Computed values

Compound & System & Theory & Remark & Result \\
\hline
Si0.5Ge0.5(100)-(2×1) with one F per dimer atom & etch step (*Ge)2GeF2 + F2(g) → (*Ge)GeF3 + *GeF (F2 breaking the Ge-Ge back bond; once the site has reacted with 1 F2), 1.22 nm² cell & r2SCAN+rVV10 & one random arrangement of the alloy & zero-point energy contribution to the adsorption energy prior to reaction 0.03 eV; zero-point contribution to the reaction energy, referenced to the separated reactants and taken to the product 0.05 eV \\
bare InAs(110) & reaction Hf(NMe2)4 → Hf(NMe2)3* + NMe2* (dissociative adsorption), 1.57 nm² cell & r2SCAN+rVV10 & - & ZPE contribution to the adsorption energy of the precursor state before reaction 0.01 eV \\
(101) surface of α-cristobalite SiO2 with 4.9 Q³ silanols per nm² & reaction O-SiH(NMe2)2* + NH2 → O-Si(NMe2)2* + NH3 (hydrogen abstraction by a radical; following O-H* + SiH(NMe2)3 → O-SiH(NMe2)2* + HNMe2; the grafted Si is bonded to one O of the surface), 1.63 nm² cell & r2SCAN+rVV10 & no other adsorption site was searched & zero-point vibrational energy (ZPVE) correction to the adsorption energy prior to reaction 0.09 eV \\
Si(100)(2×1)-F, one F atop each dimer atom & etch step F2(g) → F (on a further Si and a further Si) + F (on a further Si), with the surface's Si-Si parted (the first reaction of F2 near the Ge-Si back bond of (*Si)GeF3; once the site has reacted with 2 F2; Ge in place of the reacting Si atom), 1.18 nm² cell & r2SCAN+rVV10 & - & zero-point energy contribution to the adsorption energy prior to reaction 0.02 eV; zero-point contribution to the reaction energy, referenced to the separated reactants and taken to the product 0.06 eV \\